Simulation summary

Crystal & System & Method & Remark & Result \\
\hline
amorphous SiO$_{2}$ with a monoclinic HfO$_{2}$(001) overlayer & Hf atom (bonded to 7 O at 2.05 to 2.27 Å; 2.6 Å from the defect's centre; 1.0 Å into the monoclinic HfO2 from the interface) at an O vacancy with added 2 H (charge +4; 0.9 Å into the amorphous SiO2 from the interface) in a stack & HSE06 ΔSCF & atoms' shifts narrowly missed their lab check; one small model of the interface; includes a wider rearrangement of the stack; atoms move off their sites; the passivant doesn't stay bonded at the defect; the defect has rebonded away from its first site; the frozen core made Hf's shifts 21% too large in test molecules & Hf 4f chemical shift relative to the same atom in the absence of the defect 0.99 eV \\
monoclinic HfO$_{2}$ & phosphorus-on-oxygen substitution, charge +1, on the O site with 3 Hf at 2.04 to 2.14 Å, atom: Hf with 6 O at 2.04 to 2.23 Å and 1 P at 2.48 Å, 2.3 Å from the defect & r2SCAN ΔSCF & such values missed their lab check, which had only other elements; the frozen core may make Hf's shifts 10 to 20% too large & Hf 4f XPS chemical shift relative to the defect-free host -0.25 eV; Hf 4f BE shift due to initial-state effects, relative to the perfect lattice 0.10 eV; final-state contribution to the Hf 4f core-level shift relative to the perfect crystal -0.35 eV \\
(010)-oriented monoclinic HfO$_{2}$ between two (001)-oriented TiN electrodes with O added at an areal density of 3.7 nm⁻² & Hf atom (bonded to 7 O at 2.16 to 2.30 Å and 1 C at 2.25 Å; bonded to the added C; 3.1 Å into the monoclinic HfO2(010) from the electrode's outer plane) at C on O's site (2.2 Å into the monoclinic HfO2(010) from the electrode's outer plane) in a stack & PBEsol ΔSCF on r2SCAN geometries & atoms' shifts narrowly missed their lab check; one small model of the interface; the shift's zero is unsure by a few tenths of an eV; the frozen core made Hf's shifts 21% too large in test molecules & hafnium 4f core-electron binding energy relative to its average between 3 and 5.5 Å from the metal in defect-free monoclinic HfO$_{2}$(010) -0.22 eV; Hf 4f ΔBE, initial-state part (ref. mean line 3–5.5 Å from the metal in defect-free m-HfO$_{2}$(010)) 0.10 eV; final-state contribution to the Hf 4f core-level shift relative to the average line 3 to 5.5 Å from the metal in defect-free monoclinic HfO$_{2}$(010) -0.32 eV \\
a-HfO$_{2}$/a-Al$_{2}$O$_{3}$ stack & Hf atom (bonded to 5 O at 1.91 to 2.13 Å; 2.5 Å from the defect's centre; 0.5 Å into the amorphous HfO2 from the interface) at an O vacancy (charge +2; 1.9 Å into the amorphous Al2O3 from the interface) in a stack & HSE06 ΔSCF & atoms' shifts narrowly missed their lab check; one small model of the interface; includes a wider rearrangement of the stack; the frozen core made Hf's shifts 21% too large in test molecules & E$_{B}$ − ⟨E$_{B}$⟩ for Hf 4f (average taken inside the amorphous HfO$_{2}$ without the defect) 0.54 eV \\